First-principles data

## CsScMo2O8 (cesium scandium molybdate) [P-3m1]
HSE06 results
calculated Eg (direct): 5.21 eV